With GGA-PBEsol, we obtain for the (001) surface of rock-salt SrS (t_film = 9.0 Å) an electron affinity of 2.11 eV.